DFT results

At the r2SCAN meta-GGA level, a missing Si atom (VSi) in Si2N2O in Cmc21, orthorhombic (remark: the host may rearrange around v_Si(-2); v_Si can rearrange into a lower defect) shows a metastable trap level Et − Ev (1-/2-) of 1.78 eV.
At the r2SCAN meta-GGA level, Al on Si's site next to interstitial O in β-Si3N4 in P63/m (remark: the host may rearrange around Al_Si–O_i(-3)) shows a metastable trap level Et − Ev (2-/3-) of 2.04 eV.